DFT results

MgZn7Se8 (space group F-43m), B on Se's site, an ordered alloy, on the 16e site with 4 Zn neighbours at a mean 2.47 Å | HSE06 | shortest B–Se bond length, q = +3: 1.99 Å | displacement of B from the lattice site in charge state +3: 2.46 Å | shortest B–Se bond length, q = +1: 2.07 Å | displacement of B from the lattice site in charge state +1: 1.21 Å | shortest B–Zn bond length, q = 0: 2.05 Å | displacement of B from the lattice site in charge state 0: 0.55 Å